DFT results

- NbCoRhZn [F-43m]: r2SCAN+SOC magnetocrystalline anisotropy coefficient -1.13 MJ/m³, magnetic anisotropy energy (MAE) -0.39 meV per magnetic atom
- CoFeS4 [P21/c]: r2SCAN+SOC magnetocrystalline anisotropy coefficient 0.13 MJ/m³, magnetic anisotropy energy (MAE) 0.065 meV per magnetic atom
- FeIr4Ga3 [P4/mmm]: r2SCAN+SOC magnetocrystalline anisotropy coefficient 2.04 MJ/m³, magnetic anisotropy energy (MAE) 1.4 meV per magnetic atom, magnetocrystalline anisotropy field μ₀H_A 10 T, hardness parameter κ 3.28, theoretical (BH)_max 48 kJ/m³
- Cs2InVBr6 [Fm-3m]: r2SCAN+SOC magnetocrystalline anisotropy coefficient 0.092 MJ/m³, magnetic anisotropy energy (MAE) 0.20 meV per magnetic atom
- MoFe4Al3 [P4/mmm]: r2SCAN+SOC magnetocrystalline anisotropy coefficient 0.081 MJ/m³, magnetic anisotropy energy (MAE) 0.013 meV per magnetic atom
- ScCo [Cmcm]: r2SCAN+SOC magnetocrystalline anisotropy coefficient 0.0045 MJ/m³, magnetic anisotropy energy (MAE) 0.0010 meV per magnetic atom
- ScZr2Co2 [P4/mbm]: r2SCAN+SOC magnetocrystalline anisotropy coefficient -0.34 MJ/m³, magnetic anisotropy energy (MAE) -0.095 meV per magnetic atom
- Ta2Co3Ru [P63/mmc]: r2SCAN+SOC magnetocrystalline anisotropy coefficient 1.02 MJ/m³, magnetic anisotropy energy (MAE) 0.17 meV per magnetic atom
- WCrNiIr [Pmmm]: r2SCAN+SOC magnetocrystalline anisotropy coefficient 2.47 MJ/m³, magnetic anisotropy energy (MAE) 0.81 meV per magnetic atom, magnetocrystalline anisotropy field μ₀H_A 28 T, hardness parameter κ 7.97, theoretical (BH)_max 10 kJ/m³
- MnCo2 [P-3m1]: r2SCAN+SOC magnetocrystalline anisotropy coefficient 2.06 MJ/m³, magnetic anisotropy energy (MAE) 0.15 meV per magnetic atom, magnetocrystalline anisotropy field μ₀H_A 2.2 T, hardness parameter κ 0.68, theoretical (BH)_max 1116 kJ/m³
- FeCoPd3 [P21/m]: r2SCAN+SOC magnetocrystalline anisotropy coefficient 1.09 MJ/m³, magnetic anisotropy energy (MAE) 0.23 meV per magnetic atom, magnetocrystalline anisotropy field μ₀H_A 2.6 T, hardness parameter κ 1.12, theoretical (BH)_max 217 kJ/m³
- iron(III) oxyfluoride [I41/a]: r2SCAN+SOC magnetocrystalline anisotropy coefficient 0.65 MJ/m³, magnetic anisotropy energy (MAE) 0.13 meV per magnetic atom
- NbNi12Al3 [P4/mmm]: r2SCAN+SOC magnetocrystalline anisotropy coefficient 0.13 MJ/m³, magnetic anisotropy energy (MAE) 0.029 meV per magnetic atom
- ScCoP [P-62m]: r2SCAN+SOC magnetocrystalline anisotropy coefficient -0.24 MJ/m³, magnetic anisotropy energy (MAE) -0.062 meV per magnetic atom
- Sc2FeRh [P4/mmm]: r2SCAN+SOC magnetocrystalline anisotropy coefficient -0.19 MJ/m³, magnetic anisotropy energy (MAE) -0.077 meV per magnetic atom
- V3MnRu2 [P4/mmm]: r2SCAN+SOC magnetocrystalline anisotropy coefficient -0.40 MJ/m³, magnetic anisotropy energy (MAE) -0.050 meV per magnetic atom
- CoNi2 [C2/c]: r2SCAN+SOC magnetocrystalline anisotropy coefficient 0.015 MJ/m³, magnetic anisotropy energy (MAE) 0.0010 meV per magnetic atom
- TaCoRh [P63/mmc]: r2SCAN+SOC magnetocrystalline anisotropy coefficient -2.40 MJ/m³, magnetic anisotropy energy (MAE) -0.62 meV per magnetic atom
- LaFe4Si [Cmmm]: r2SCAN+SOC magnetocrystalline anisotropy coefficient 0.79 MJ/m³, magnetic anisotropy energy (MAE) 0.11 meV per magnetic atom
- BaMnZnP [P4/nmm]: r2SCAN+SOC magnetocrystalline anisotropy coefficient 0.19 MJ/m³, magnetic anisotropy energy (MAE) 0.11 meV per magnetic atom
- ordered MnSe1.5S0.5 [P-3m1]: r2SCAN+SOC magnetocrystalline anisotropy coefficient 0.63 MJ/m³, magnetic anisotropy energy (MAE) 0.24 meV per magnetic atom, magnetocrystalline anisotropy field μ₀H_A 2.7 T, hardness parameter κ 1.54, theoretical (BH)_max 67 kJ/m³
- Sc2Fe5ZnB2 [P4/mbm]: r2SCAN+SOC magnetocrystalline anisotropy coefficient 1.06 MJ/m³, magnetic anisotropy energy (MAE) 0.16 meV per magnetic atom, magnetocrystalline anisotropy field μ₀H_A 3.3 T, hardness parameter κ 1.42, theoretical (BH)_max 131 kJ/m³
- WNi3Rh2 [Cmmm]: r2SCAN+SOC magnetocrystalline anisotropy coefficient 0.014 MJ/m³, magnetic anisotropy energy (MAE) 0.0066 meV per magnetic atom, spin contribution to the magnetization 0.06 T
- CrRuRh2 [Pmm2]: r2SCAN+SOC magnetocrystalline anisotropy coefficient 0.38 MJ/m³, magnetic anisotropy energy (MAE) 0.13 meV per magnetic atom
- FePd8Pt2 [C2/m]: r2SCAN+SOC magnetocrystalline anisotropy coefficient 0.67 MJ/m³, magnetic anisotropy energy (MAE) 0.68 meV per magnetic atom, magnetocrystalline anisotropy field μ₀H_A 3.5 T, hardness parameter κ 1.92, theoretical (BH)_max 45 kJ/m³
- ZrVCo [Imma]: r2SCAN+SOC magnetocrystalline anisotropy coefficient 0.060 MJ/m³, magnetic anisotropy energy (MAE) 0.017 meV per magnetic atom
- Fr2NaMoCl6 [Fm-3m]: r2SCAN+SOC magnetocrystalline anisotropy coefficient 0.0021 MJ/m³, magnetic anisotropy energy (MAE) 0.0037 meV per magnetic atom
- NiCu3 [R-3m]: r2SCAN+SOC magnetocrystalline anisotropy coefficient 0.048 MJ/m³, magnetic anisotropy energy (MAE) 0.013 meV per magnetic atom
- V2Mn3Ga3 [Immm]: r2SCAN+SOC magnetocrystalline anisotropy coefficient 0.14 MJ/m³, magnetic anisotropy energy (MAE) 0.019 meV per magnetic atom, magnetocrystalline anisotropy field μ₀H_A 0.95 T
- RaFe2Se4 [I4/m]: r2SCAN+SOC magnetocrystalline anisotropy coefficient -0.24 MJ/m³
- Ni2RhSe4 [Imma]: r2SCAN+SOC magnetocrystalline anisotropy coefficient 0.021 MJ/m³, magnetic anisotropy energy (MAE) 0.0083 meV per magnetic atom
- Y2MgCo2 [Immm]: r2SCAN+SOC magnetocrystalline anisotropy coefficient 0.11 MJ/m³, magnetic anisotropy energy (MAE) 0.034 meV per magnetic atom